Simulation summary

Calculations on W3ZrGeSi4 (Cm) with DFT (r2SCAN) yield an average distance from Ge to its 10 nearest neighbors of 2.736 angstrom and an average distance from Zr to its 10 nearest neighbors of 2.805 angstrom.